PdGeS4 in P2/m
functional: MS1
conduction-band effective mass: 0.39 m₀

rhombohedral ZnHg2MgS4 in R3m
functional: SCAN+rVV10
conduction-band effective mass: 0.11 m₀

orthorhombic NiBaO2 in Cmcm
functional: r2SCAN
conduction-band effective mass: 1.46 m₀

Sn2TeO5 in P-421c
functional: PBEsol
conduction-band effective mass: 2.39 m₀

BeTe in F-43m, -1.2% uniaxial strain along [110]
functional: PBEsol
conduction-band effective mass: 0.33 m₀

pseudocubic Si3P4 in P-43m
functional: r2SCAN
conduction-band effective mass: 0.38 m₀

Hg2Zn5S7 in I-4m2, -2% biaxial strain in the (001) plane
functional: HSE06
conduction-band effective mass: 0.21 m₀

monoclinic C2Br6Zn in P21/c, at p = 2 GPa
functional: LDA
conduction-band effective mass: 0.65 m₀

monoclinic C4H10 in P21/c
functional: r2SCAN+D3(BJ)
remark: doubtful
conduction-band effective mass: 1.90 m₀

C6H8N3O5Re in P-1
functional: LDA
remark: doubtful
conduction-band effective mass: 5.22 m₀

orthorhombic MnCa2O3 in Immm, +2.4% uniaxial deformation along [010]
functional: r2SCAN
conduction-band effective mass: 1.02 m₀

Ga2ZnO4 spinel, +0.8% uniaxial deformation along [001]
functional: vdW-DF3-opt1
conduction-band effective mass: 0.23 m₀

C8H6N2S6 in P21/c, at 2 GPa
functional: mTASK
conduction-band effective mass: 0.51 m₀

monoclinic Ge2H12B2N2 in P21/c
functional: HSE06
conduction-band effective mass: 0.73 m₀

rhombohedral COS in R3m
functional: r2SCAN+D3(BJ)
conduction-band effective mass: 1.65 m₀

C16H4Cl4P4 in P-1
functional: r2SCAN+D3(BJ)
remark: doubtful
conduction-band effective mass: 1.49 m₀